{"compound": "an O vacancy near the interface of amorphous SiO2 on amorphous InGaZnO4", "system": "0.8 Å into the amorphous InGaZnO4 from interface 1", "method": "hybrid DFT (HSE06)", "remark": "one site in one model; one charge is only metastable; the glass itself may hold the carrier; includes a wider rearrangement of the stack; an unsure charge correction; a lower structure may be missing; this method missed its lab check", "transition level above valence band of amorphous InGaZnO4 (+2/0) [eV]": 3.23}